DFT results

gaseous AlF(CH3)2
functional: RPBE//r²SCAN+rVV10
remark: only r2SCAN+rVV10 has a lab check's verdict
E_dim per dimer (negative = bound): -1.40 eV

gaseous Ga(C2H5)3
functional: ωB97M-V//r²SCAN+rVV10
remark: only r2SCAN+rVV10 has a lab check's verdict
E_dim per dimer (negative = bound): -0.35 eV

gaseous InF(CH3)2
functional: RPBE//r²SCAN+rVV10
remark: only r2SCAN+rVV10 has a lab check's verdict
E_dim per dimer (negative = bound): -1.38 eV